First-principles data

HSE06+BSE run on Cs3SO4H [P-43m] finished: index of refraction n at a wavelength of 589 nm accounting for electron-hole attraction = 1.814
MACE-MPA-0 (machine-learned potential) run on Sr3La4O9 [R32] (remark: without LO-TO splitting) finished: top zone-centre optical mode = 571 cm^-1
GGA-PBEsol run on Pt5Al3 [Cmmm] (remark: without LO-TO splitting) finished: top zone-centre optical mode = 372 cm^-1
PET-OMat-S (machine-learned potential) run on TaNb3Rh4In2 [Amm2] finished: bulk modulus = 142 GPa
GGA-PBEsol run on LaNaOSe [P4/nmm], keeping the LaAgOSe lattice finished: static dielectric constant ε0 = 15
GGA-PBEsol run on NbCu2 [P6/mmm] finished: elastic stiffness constant C13 = 99.25 GPa, elastic stiffness constant C33 = 365.3 GPa, elastic stiffness constant C44 = 63.74 GPa, direction-averaged ωp = 4.836 eV, free-carrier plasma energy in the ab plane = 2.686 eV, intraband plasma energy for polarisation parallel to the c axis = 7.466 eV
HSE run on Cd2Zn [C2/m] finished: average volume per atom = 20 Å³/atom
DFT-LDA run on Ga3AlAs2Sb2 [R3m], +2% uniaxial strain along [1-100], other dimensions held finished: strain energy = 3.252 meV/atom, uniaxial normal stress (compression negative) = 2.102 GPa
PET-OMAD-S (machine-learned potential) run on GaAl2BP4 [Amm2] finished: directionally averaged lattice thermal conductivity κL at 300 K = 29.41 W/m·K, mean κ_lat of the monoisotopic crystal at T = 300 K = 30.17 W/m·K
mBEEF run on Ti4GeSiC2 [P-6m2] (remark: doubtful: it includes the strain energy of another functional's geometry) finished: ΔEf = -0.9 eV per atom
GGA-PBEsol run on LiZrNO [P-6m2] (remark: without LO-TO splitting) finished: top zone-centre optical mode = 580 cm^-1
vdW-DF-C09 run on Cu3C [P6_322] finished: electronic DOS in a window of about ±0.2 eV centered on the Fermi energy = 0.660 states/eV per atom, VRH shear modulus G = 22.51 GPa, modulus of elasticity (Hill average) = 64.66 GPa, elastic stiffness constant C11 = 210.5 GPa, elastic stiffness constant C12 = 178.5 GPa, elastic stiffness constant C13 = 141.6 GPa
HSE run on LiCu3SSe [P3m1] finished: theoretical lowest direct bandgap = 2.098 eV, hole eff. mass (directional harmonic avg.) = 0.644 m_e
GGA-PBEsol run on Cs2Rb2CdP2 [R-3m] (remark: doubtful) finished: mean electronic dielectric constant ε∞ = 5.230, directionally averaged lattice thermal conductivity κL at 300 K = 0.767 W/m·K, phonon thermal conductivity κph in the plane normal to c at 300 K = 0.818 W/m·K, phonon thermal conductivity along the c-axis at 300 K = 0.667 W/m·K, mean κ_lat of the monoisotopic crystal at T = 300 K = 0.769 W/m·K, long-wavelength refractive index n∞ averaged over polarisation directions = 2.287
PBEsol+DMFT run on half-Heusler TiRhSb [F-43m] finished: theoretical energy gap = 0.7 eV
vdW-DF3-opt2 run on GeSH2 [Cm] finished: average volume per atom = 19 Å³/atom
PET-OMat-S+D3(BJ) (machine-learned potential) run on Na2PtI6 [R-3], uniaxial [11-20] strain of -1.5% finished: lowest zone-center optical phonon frequency (negative if imaginary) = 38.03 cm^-1
r²SCAN-L run on Ni2PdSe4 [Cmmm] finished: theoretical energy gap = 0.0 eV
GGA-PBEsol run on CsRbSr2As2 [P4mm] finished: lowest zone-center optical phonon frequency (negative if imaginary) = 28.92 cm^-1
GGA-PBEsol run on Hg2ZnSTe2 [Cm] finished: bulk modulus = 50 GPa
GGA-PBEsol run on NaLi3Se2 [P-4m2] finished: Debye temperature from elastic constants = 308.7 K
vdW-DF-cx run on CuAgSn8 [C222] finished: electronic DOS in a window of about ±0.2 eV centered on the Fermi energy = 0.472 states/eV per atom
HSE run on MnSeF [P3m1], +0.75% shear strain between [11-20] and [1-100] finished: magnetization M = 1.3 Bohr magnetons per atom
HSE run on YZr2Ni2 [I4/mmm], keeping the YTa2Ni2 lattice finished: theoretical energy gap = 0.0 eV
r²SCAN run on Li5AgCu4 [Cmmm], uniaxial [100] strain of -0.75% finished: lowest zone-center optical phonon frequency (negative if imaginary) = 56.00 cm^-1
HSE run on MgCd3S4 [C2/m], keeping the MgCd3Se4 lattice finished: theoretical energy gap = 1.8 eV
HSE run on Ti2AlC [R3m] finished: lowest zone-center optical phonon frequency (negative if imaginary) = 172.4 cm^-1
vdW-DF-cx run on HfAg [Pmma] finished: average volume per atom = 19 Å³/atom
GGA-PBEsol run on Ca4PAsBr2 [P2/m] finished: polycrystalline shear wave velocity = 2.600 km/s, Debye temperature from elastic constants = 287.2 K
DFT-LDA run on VAl [P2_1/m] finished: electronic DOS in a window of about ±0.2 eV centered on the Fermi energy = 0.709 states/eV per atom, average band velocity magnitude at EF = 2.679 10⁵ m/s
PET-OMat-S (machine-learned potential) run on HfAg2In [P2/m] finished: average volume per atom = 20 Å³/atom
DFT-LDA run on RbPbIrH6 [F-43m] finished: lowest zone-center optical phonon frequency (negative if imaginary) = 46.71 cm^-1